DFT results

When SnS₂O₈ (space group C2/m, monoclinic) (at a pressure of 3 GPa) is calculated with G0W0+BSE, the binding energy Eb of the lowest-energy direct exciton is 1.043 eV and the index of refraction n at a wavelength of 589 nm accounting for electron-hole attraction is 1.734.